DFT results

crystal	symmetry	theory	result
LaRhO3	Imma	r²SCAN + spin-orbit coupling	valence spin splitting 0.00 meV; valence spin splitting coefficient α 0.00 eV Å; conduction spin splitting 0.00 meV; conduction spin splitting coefficient α 0.00 eV Å
Ca3Cr2(SeO3)6	R-3c	r²SCAN+U shifted to the HSE06 gap	refractive index at long wavelengths 1.87; electronic permittivity 3.52; refractive index at 589 nm 1.91; birefringence at long wavelengths 0.116; birefringence at 589 nm 0.124; Abbe number 36
Sc2RuAu	P4/mmm	r²SCAN	mean Bader basin volume (Sc) 10.5 Å³; mean Bader basin volume (Ru) 24.1 Å³; mean Bader basin volume (Au) 26.1 Å³
Pt2Ag	P-3m1	r²SCAN	theoretical band gap with spin-orbit coupling 0.00 eV
Na2SeO3	P21/c	r²SCAN	electron mass (at 8° from the normal to the bc plane) 0.85 m_e; electron mass (at 8° from c) 2.4 m_e; electron mass (along b) 2.9 m_e
NaPdBr4	P21/c	r²SCAN+rVV10 shifted to the HSE06 gap	refractive index at long wavelengths 2.53; electronic permittivity 6.42; refractive index at 589 nm 3.04; birefringence at long wavelengths 0.333; birefringence at 589 nm 0.188; onset of direct absorption at 1 per μm 1.54 eV
Ba2Pd4AgSn3	P-4m2	r²SCAN	colour CIELAB (L*) 77; colour CIELAB (a*) 3; colour CIELAB (b*) 13; colour CIELAB (C*) 13
V2FeCo	P4/mmm	r²SCAN	resistivity times mean free path along worst axis 9.83 ×10⁻¹⁶ Ω m²; spin polarisation of current -16 %
Ru2AuZn9	P4/mmm	r²SCAN	absorption of a small sphere in water (400 to 700 nm) 16 μm²/μm³; absorption of a small sphere in water (700 to 1350 nm) 4.3 μm²/μm³
MgPtSi	Pnma	r²SCAN	unscreened plasma energy of free electrons 4.82 eV; least unscreened plasma energy over polarisations 3.16 eV; lowest plasmon 18.53 eV; plasmonic quality −ε1/ε2 at 633 nm 0.34; sunlight absorbed by an opaque piece 42 %; daylight through a 10 nm film 33 %
Fe2Co	P4/mmm	r²SCAN	nearest neighbours (Fe–Co) 2.45 Å; nearest neighbours (Fe–Fe) 2.48 Å
AgAs3O8	C2/m	HSE06	theoretical band gap 2.31 eV
ordered Mg2.5Zn0.5Sn2	P4/mmm	r²SCAN	width of hyperbolic range 0.00 eV; mean interband ε2 from 800 to 2500 nm 21
Mn2CuSn2	Pmma	r²SCAN	volume 17.7 Å³ per atom
NdNi2Sn2	P4/nmm	r²SCAN	mean Bader basin volume (Nd) 20.6 Å³; mean Bader basin volume (Ni) 16.5 Å³; mean Bader basin volume (Sn) 22.5 Å³
Na4PbCl6	Cmcm	r²SCAN	mean Bader charge (Na) 0.88 e; mean Bader charge (Pb) 1.36 e; mean Bader charge (Cl) -0.82 e
CuHg2GaTe4	I-42m	r²SCAN+rVV10	bulk over shear modulus 2.68; longitudinal sound speed 3.23 km/s; transverse sound speed 1.61 km/s; mean sound speed 1.81 km/s; Debye temperature 172 K; minimum lattice thermal conductivity 0.37 W/(m K)
K4MnMo3O12	P-1	r²SCAN+U	elastic constant (C44) 19.5 GPa; elastic constant (C55) 11.6 GPa; elastic constant (C66) 13.4 GPa; elastic constant (C14) 5.5 GPa; elastic constant (C15) -3.8 GPa; elastic constant (C16) 2.5 GPa
SrZr(AsO4)2	P-3m1	r²SCAN	electron effective mass 0.74 electron masses
Nb3MoTe8	Pm	r²SCAN+rVV10	theoretical band gap with spin-orbit coupling 0.00 eV
Ba4SrBi3O12	Im-3m	r²SCAN	states at Fermi level with spin-orbit coupling 0.15 per eV per atom
SrFe2As2	I4/mmm	r²SCAN	interband ε2 (3 eV) 9.3; interband ε2 (5 eV) 9.5
Hf2Ni3CuGa2	P3m1	r²SCAN	elastic constant (C11) 290 GPa; elastic constant (C12) 123 GPa; elastic constant (C13) 95.9 GPa; elastic constant (C33) 290 GPa; elastic constant (C44) 78.5 GPa; elastic constant (C14) 1.3 GPa
BaAu3In4	P4/mmm	r²SCAN	resistivity times mean free path along worst axis 24.1 ×10⁻¹⁶ Ω m²
Hf2RhPt5	Pbam	r²SCAN	reflectance (450 nm) 56 %; reflectance (550 nm) 49 %; reflectance (633 nm) 56 %; reflectance (650 nm) 57 %
Mg8PdAu2	Immm	r²SCAN	resistivity times mean free path along worst axis 15.0 ×10⁻¹⁶ Ω m²
Ba2AgAu3In4	P-4m2	r²SCAN	electrons per atom (filled shells, Ba 5p) 6.0; band centre from the Fermi level (filled shells, Ba 5p) -13.79 eV; electrons per atom (filled shells, Ag 4d) 9.8; band centre from the Fermi level (filled shells, Ag 4d) -5.06 eV; electrons per atom (filled shells, Au 5d) 9.6; band centre from the Fermi level (filled shells, Au 5d) -4.70 eV
Li3RhH6	Pnma	r²SCAN	hole mass (along b) 0.54 m_e; hole mass (along a) 1.6 m_e; hole mass (along c) 5.7 m_e
Rb3Ag2CrF9	P-3m1	r²SCAN+U	plasma frequency 0.57 eV; rms Fermi velocity 1.03 ×10⁵ m/s; resistivity times mean free path 180 ×10⁻¹⁶ Ω m²; lowest plasma frequency 0.36 eV; highest plasma frequency 0.66 eV; resistivity times mean free path along best axis 148 ×10⁻¹⁶ Ω m²
Fr2TeSe8	P-1	r²SCAN+rVV10	volume 34.9 Å³ per atom
SrMg2V2O8	I41cd	r²SCAN	electron mass (in the ab plane) 16 m_e; electron mass (along c) 8.0 m_e
KNa2NbBr8	P-1	r²SCAN+rVV10	formation energy -1.36 eV per atom